DFT results

monoclinic MgGaSiN3 [Cc] / HSE06+BSE / 589 nm refractive index with excitonic contributions included: 2.231
trigonal lutetium sesquioxide [P-3m1], on the lattice of Tb2O3 / HSE06+BSE / 589 nm refractive index with excitonic contributions included: 2.183 [expt.: unstrained Lu2O3 (Ia-3): refractive index = 1.93 (ceramic, at 532 nm)]
rhombohedral In2AsPO6 [R3m] / HSE06+BSE / 589 nm refractive index with excitonic contributions included: 2.027
Mg3Al2SiO8 [Cm], +1% biaxial strain in the (010) plane / HSE06+BSE / 589 nm refractive index with excitonic contributions included: 1.790
rhombohedral Zn2HfSnO6 [R3] / HSE06+BSE / 589 nm refractive index with excitonic contributions included: 2.053
rhombohedral plumbous bromide [R-3m] / HSE06+BSE / 589 nm refractive index with excitonic contributions included: 2.505 [expt.: PbBr2 (Pnma): refractive index = 2.53 (white light)]
tetragonal ordered Mg0.5Zn0.5S [P-4m2], +1.5% biaxial strain in the (001) plane / G0W0+BSE / 589 nm refractive index with excitonic contributions included: 2.262
Tl2NaLaF6 [I4/m] / HSE06+BSE / 589 nm refractive index with excitonic contributions included: 1.896
Rb2MgCl2Br2 [I4/mmm] / HSE06+BSE / 589 nm refractive index with excitonic contributions included: 1.856
ZnTl2CdF6 [P4/mmm], at 3 GPa / HSE06+BSE / 589 nm refractive index with excitonic contributions included: 1.965
wurtzite magnesium telluride [P63mc], -3% uniaxial strain along [11-20] / HSE06+BSE / 589 nm refractive index with excitonic contributions included: 2.776
orthorhombic ordered Al0.625Ga0.375N [C222], -0.75% uniaxial strain along [100] / HSE06+BSE / 589 nm refractive index with excitonic contributions included: 2.375
orthorhombic ordered Hf0.75Zr0.25O2 [Amm2] / G0W0+BSE / 589 nm refractive index with excitonic contributions included: 2.219
cubic krypton [Fm-3m], at 8 GPa / HSE06+BSE / 589 nm refractive index with excitonic contributions included: 1.761 [expt.: Kr (solid, Fm-3m) at ambient pressure: refractive index = 1.346 (at 546.1 nm, solid at the triple point)]
K2NiF4-type dicalcium germanate, +1.5% biaxial strain in the (001) plane, other dimensions held / HSE06+BSE / 589 nm refractive index with excitonic contributions included: 2.033
trigonal Y2H2FBr3 [P3m1], on the lattice of Sc2H2FBr3 / HSE06+BSE / 589 nm refractive index with excitonic contributions included: 2.206
HfSnO4 [Cmmm] / HSE06+BSE / 589 nm refractive index with excitonic contributions included: 2.052
InScAl2N4 [I-4m2] / HSE06+BSE / 589 nm refractive index with excitonic contributions included: 2.606
cubic NaBaPbNbO6 [F-43m] / HSE06+BSE / 589 nm refractive index with excitonic contributions included: 2.321
orthorhombic RbTl3I4 [Cmmm] / evGW+BSE / 589 nm refractive index with excitonic contributions included: 2.209
cubic SrHfGe2O6 [F-43m] / HSE06+BSE / 589 nm refractive index with excitonic contributions included: 2.499
hexagonal MgBrI [P63mc], at 4 GPa / HSE06+BSE / 589 nm refractive index with excitonic contributions included: 2.241
trigonal Na2SrSe2 [P-3m1], +2% biaxial strain in the (11-20) plane / HSE06+BSE / 589 nm refractive index with excitonic contributions included: 2.504
zinc aluminate spinel [Fd-3m], +2.4% biaxial strain in the (111) plane / G0W0+BSE / 589 nm refractive index with excitonic contributions included: 1.800 [expt.: unstrained ZnAl2O4 (Fd-3m): refractive index = 1.78 (single crystal, at 589 nm, 298 K)]